We ran PBE+D3(BJ) on F$_{S}$ (site 1 of 3) in W$_{2}$S$_{3}$Se in R3m (substitution level 1/12) and found that its calculated highest occupied to lowest unoccupied eigenvalue gap is 0.000 eV. When Sr2PbMgNb2O9 in P-3m1 is calculated with r²SCAN+rVV10 (remark: doubtful), the hole effective mass (harmonic mean over directions) is 1.395 m₀. When neutral Vac$_{Si}$ (site 1 of 3) in Si$_{6}$GeC$_{5}$ in P31m (36-site supercell, all Δμ = 0 relative to the elemental phases) is calculated with PBEsol (remark: doubtful: it includes the strain energy of another functional's geometry), the energy of formation is 3.17 eV. When the K$_{4}$OI$_{2}$ (1 0 0) surface in I4/mmm (5.4-Å-thick slab) is calculated with PBE, the calculated energy band gap is 1.36 eV. We ran revPBE on Zn$_{In}$ in Mo$_{3}$InTe$_{3}$ in P6$_{3}$/m (substitution level 1/4) and found that its calculated highest occupied to lowest unoccupied eigenvalue gap is 0.000 eV. When Sb substituting for Zn in InGaZnO4 in R3m (1 in 4) is calculated with RPBE, the calculated widest band gap in the vicinity of the Fermi level is 0.744 eV and the calculated highest occupied to lowest unoccupied eigenvalue gap is 0.000 eV. Measurements on undoped InGaZnO4 (R-3m) find a band gap of 3.5 eV (single crystal). When neutral Ti$_{Hf}$ (site 2 of 2) in Hf$_{2}$ZrTiN$_{4}$ in R3m (32-site supercell) is calculated with PBEsol, the density of states within about 0.4 eV of the Fermi energy is 0.347 states/eV per atom. When InAl$_{3}$ in P6$_{3}$/mmc is calculated with PBE, the cell volume per atom is 19.5 Å3/atom.